First-principles data

Al$_{4}$GaInAs$_{6}$ in Cm | GFN1-xTB (tight binding) | ΔH$_{mix}$ relative to InAl$_{2}$As$_{3}$ (Imm2) and GaAl$_{2}$As$_{3}$ (Imm2): -17.27 meV per atom